| Compound | Space group | Case | Method | Remark | γ_surf [J/m^2] | expt. |
|---|---|---|---|---|---|---|
| Ge2 La1 Pd1 Zn1 | No. 119 | (100) surface, thickness t = 4.2 Å | PET-OMAD-S (machine-learned potential) | - | 1.13 | - |
| CaF2 | Fm-3m | (311) surface, 8.2 Å film | DFT (LDA) | doubtful: it includes the strain energy of another functional's geometry | 1.14 | CaF2 (Fm-3m): surface energy 0.45 J/m² (experimental) |
| Al1 Pd2 | No. 62 | (100) surface, thickness t = 5.4 Å | DFT (PBEsol) | - | 1.91 | - |
| Ag1 Ru5 Y6 | No. 71 | (001) surface, thickness t = 21.5 Å | DFT (PBEsol) | - | 1.74 | - |
| Pt1 Rh3 | No. 139 | (100) surface, thickness t = 3.8 Å | DFT (r2SCAN) | - | 2.51 | - |
| Ge1 Ir1 P1 | No. 31 | (100) surface, thickness t = 10.1 Å | HISS | - | 2.06 | - |
| Ni6 Pd1 Pt2 | No. 136 | (100) surface, thickness t = 11.5 Å | PET-OMat-S (machine-learned potential) | - | 2.27 | - |
| Ru5 V3 | No. 55 | (100) surface, thickness t = 10.4 Å | vdW-DF-C09 | doubtful: it includes the strain energy of another functional's geometry | 3.64 | - |